Computed values

Crystal & Space group & Case & Method & Remark & Calculated gap at face [eV] \\
\hline
(130) MgBa$_{2}$As$_{2}$ surface & Cmc2$_{1}$ & top layer Ba, then Mg & r²SCAN+rVV10 & - & 1.17 \\
Ag2Mg2SeO6 & C2/m & (001) surface, ending in half a plane of Ag over 3 O & r²SCAN & - & 0.79 \\
(110) sulvanite-type copper tantalum sulfide surface & - & top layer half a layer of Cu$_{2}$S$_{2}$, then CuTaS$_{2}$ & r²SCAN & - & 1.77 \\
(101) barium hydroxide bromide surface & Pnma & top layer Br, then H & r²SCAN & - & 4.77 \\
(010) orthorhombic bismuth vanadium tetraoxide surface & - & top layer 2 O, then Bi & r²SCAN & - & 2.79 \\
Pb9O4Br10 & P4/n & (001) surface, ending in Br (out of 5 Br) over half a plane of Br, 4 Br (out of 5 Br) and 4 Pb & r²SCAN+rVV10 & - & 3.00 \\
(001) chromium oxide bromide surface & Pmmn & top layer Br, then Cr & r²SCAN+U+rVV10 & - & 1.51 \\
(001) Ge$_{2}$SeS surface & P2$_{1}$/m & top layer Ge, then S & r²SCAN+rVV10 & - & 1.21 \\
(110) NbTa$_{2}$O$_{7}$F surface & Cmmm & top layer half a layer of F, then O & r²SCAN & - & 2.28 \\
(110) fergusonite neodymium orthoniobate surface & - & top layer NdO, then O & r²SCAN & 4f levels left out & 4.23 \\
(010) Mo$_{3}$InMgLiO$_{12}$ surface & P-1 & top layer O, then 2 O and Mo & r²SCAN & - & 2.83 \\
AlVO3 & P-1 & (001) surface, ending in V over 3 O & r²SCAN+U & - & 1.24 \\